Simulation summary

Calculations on tetragonal AuSn2 (I4/mcm, No. 140) with DFT-PBEsol yield a frequency of the lowest Γ-point optical mode (negative values denote imaginary frequencies) of 14.79 cm-1.

Calculations on trigonal AlGa2NP2 (P3m1, No. 156) with PET-OMAD-S+D3(BJ) (machine-learned potential) yield a frequency of the lowest Γ-point optical mode (negative values denote imaginary frequencies) of 68.29 cm-1.

Calculations on rhombohedral BiCl6InK2 (R3, No. 146) (applied [11-20]–[0001] shear of +1.12%) with DFT (r2SCAN) yield a frequency of the lowest Γ-point optical mode (negative values denote imaginary frequencies) of 46.88 cm-1, a relative permittivity εr (electronic contribution, averaged over directions) of 3.388 and a directionally averaged long-wavelength refractive index of 1.841.

Calculations on SiGe7 (P-4m2) (at 2 GPa) with Tersoff (force field) yield a frequency of the lowest Γ-point optical mode (negative values denote imaginary frequencies) of 101.2 cm-1.

Calculations on monoclinic ordered Ga0.4Al0.6As (Cm, No. 8) (under uniaxial strain of -2.4% in the [100] direction, other dimensions fixed) with DFT-PBEsol yield a frequency of the lowest Γ-point optical mode (negative values denote imaginary frequencies) of 67.65 cm-1.

With DFT (r2SCAN), we obtain for orthorhombic AlGaInN3 (Cmc21, No. 36) a frequency of the lowest Γ-point optical mode (negative values denote imaginary frequencies) of 86.51 cm-1, a directionally averaged lattice thermal conductivity κL at 300 K of 64.97 W/m·K and an isotopically pure lattice thermal conductivity κ_pure at 300 K, averaged over x, y and z of 66.36 W/m·K.

Calculations on InGa3P2As2 (P3m1) (at 4 GPa) with DFT (r2SCAN) yield a frequency of the lowest Γ-point optical mode (negative values denote imaginary frequencies) of 45.73 cm-1.

With DFT-PBEsol, we obtain for tetragonal GaMgRu (I4mm, No. 107) a frequency of the lowest Γ-point optical mode (negative values denote imaginary frequencies) of 168.7 cm-1.

With DFT-PBEsol, we obtain for orthorhombic Al2PtRu2Ti (Cmmm, No. 65) a frequency of the lowest Γ-point optical mode (negative values denote imaginary frequencies) of 115.8 cm-1.

Calculations on tetragonal Ga4PtRu2 (I4/mmm, No. 139) with hybrid DFT (HSE06) yield a frequency of the lowest Γ-point optical mode (negative values denote imaginary frequencies) of 28.16 cm-1.

Calculations on tetragonal Mg2Pd3Zn (P4/mmm, No. 123) with N12 yield a frequency of the lowest Γ-point optical mode (negative values denote imaginary frequencies) of 77.24 cm-1.

With hybrid DFT (HSE06), we obtain for Ta5Ru3 (Cmmm) a frequency of the lowest Γ-point optical mode (negative values denote imaginary frequencies) of 91.88 cm-1.